First-principles data

Cu2Nb8O21 (space group #12), neutral vacancy on the Cu sublattice, Cu-rich; r2SCAN; energy of formation with atoms fixed at their unrelaxed positions -0.28 eV